Calculated properties

When ZnHfN2 in P3m1, no. 156 is calculated with r²SCAN, the V/N is 12.1 A^3/atom.